Simulation summary

BaCu2GeS4 [P3121] was studied in r²SCAN, where its shear modulus G equals 33.6 GPa, its Young's modulus (Y) equals 85.7 GPa, its Poisson's ratio ν equals 0.27, its theoretical density equals 4.47 g/cm³, its modulus of hydrostatic compression equals 63.0 GPa and its A^U equals 0.01. In the lab, BaCu2GeS4 (trigonal) shows a density of 4.432 g/cm³ (single crystal, calculated from X-ray cell).
monoclinic ScZr₂As₃ [C2/m] was studied in r²SCAN, where its average QTAIM atomic volume of Sc equals 11.1 Å³, its average QTAIM atomic volume of Zr equals 14.8 Å³ and its average QTAIM atomic volume of As equals 28.4 Å³.
monoclinic La₆As₂Se₃S [C2/m] was studied in r2SCAN+rVV10, where its average QTAIM atomic volume of La equals 23.2 Å³, its average QTAIM atomic volume of As equals 34.1 Å³, its average QTAIM atomic volume of Se equals 33.5 Å³ and its average QTAIM atomic volume of S equals 29.3 Å³.
hexagonal Sc₃Mg [P6₃/mmc] was studied in r²SCAN, where its 400–700 nm absorption cross section per volume of a sphere in water in the small-particle limit equals 23 μm²/μm³ and its 700–1350 nm absorption cross section per volume of a sphere in water in the small-particle limit equals 7.3 μm²/μm³.
Within r²SCAN, trigonal Cs₂Sc₂Sb₂O₇ [P3̄m1] is found to have a mean Bader effective charge Q_B of Cs of 0.86 e, a mean Bader effective charge Q_B of Sc of 2.04 e, a mean Bader effective charge Q_B of Sb of 1.81 e and a mean Bader effective charge Q_B of O of -1.35 e.
CuGe2SiP4 [I-42m] was studied in r²SCAN, where its 400–700 nm absorption cross section per volume of a sphere in water in the small-particle limit equals 7.7 μm²/μm³ and its 700–1350 nm absorption cross section per volume of a sphere in water in the small-particle limit equals 11 μm²/μm³.
monoclinic C₆H₇N₃O [C2/c] was studied in r2SCAN+rVV10, where its formation enthalpy equals -0.1 eV/atom.
rhombohedral SrZrF₆ (strontium hexafluorozirconate) [R3̄m] was studied in r²SCAN, where its ab-plane effective electron mass equals 9.7 m0 and its m_e*[001] equals 9.3 m0.